DFT results

With HSE06 at r2SCAN's lattice, we obtain for the aluminum–vacancy complex (AlGa–VO) in ZnGaInO4 [P2/m, #10] (ordered rows of Ga and Zn, defect charge +2, C1 point symmetry) (remark: the structure may be metastable in r2SCAN) an average distance between the defect Al atom and 3 neighboring O atoms of 1.756 Å.
Calculations on Al on Si's site next to F on O's site in α-quartz SiO2 [P3221] (charge 0, C1 symmetry) with HSE06 at r2SCAN's lattice yield an average distance between the defect Al atom and 3 neighboring O atoms of 1.688 Å and a bond length r(F–Si) in the defect centre of 1.649 Å.